crystal	space group	theory	remark	result
tetragonal Cd$_5$S$_4$Se	I4/mmm	DFT-PBE	doubtful	density of states N(E) averaged over approximately E$_F$ ± 0.2 eV 0.054 states/eV per atom
trigonal Cu$_2$InO$_4$Sc	P-3m1	DFT-PBE	without LO-TO splitting	highest-frequency Γ mode without LO–TO splitting 699 cm-1